- Mg3Y3Au2Cu (space group P-62m), +1.2% biaxial strain in the (11-20) plane: r²SCAN length of lattice vector a 7.630 angstrom, c 4.055 angstrom, crystallographic density D_x 6.557 g/cm3, average nearest-neighbor distance 2.871 angstrom, minimum distance from Cu to its nearest neighbors 2.705 angstrom, longest center-to-vertex distance in the Cu coordination polyhedron 2.728 angstrom